Calculated properties

crystal & space group & system & method & remark & harmonic mean of the directional hole effective masses [m_e] \\
\hline
AlIn$_{4}$N$_{5}$ & C2/m, no. 12 & -1% equibiaxial strain in (001) & PBE+D3 & - & 0.500 \\
Al$_{2}$O$_{3}$ & R$\bar{3}$, no. 148 & -3% equibiaxial strain in (0001) & PBEsol & doubtful & 1.278 \\
TaLuO$_{4}$ & P$\bar{4}$m2, no. 115 & - & PBE & - & 1.476 \\
cubic perovskite TiBaO$_{3}$ & - & +1.8% [110]/[001] shear strain & LDA & doubtful & 1.083 \\